DFT results

- SnGeTe [P2$_{1}$/m]: HSE12s+SOC (remark: doubtful: it includes the strain energy of another functional's geometry) energy of mixing from Sn2Te and Ge2Te in the Cmcm structure 78.76 meV/atom
- ordered Sn$_{1.25}$Ge$_{0.75}$Te [Cm]: DFT-LDA (remark: doubtful: it includes the strain energy of another functional's geometry) energy of mixing from Sn2Te and Ge2Te in the Cmcm structure 45.75 meV/atom